First-principles data

We ran HSE06 on the (100) surface plane of K2TlPO4 [Imm2] (14.2 Å thick film) and found that its ionization potential is 5.9 eV.

We ran r²SCAN on the (100) surface of Cs2Tl3Cl5 [C2/m] (13.3 Å film) and found that its ionization potential is 5.4 eV.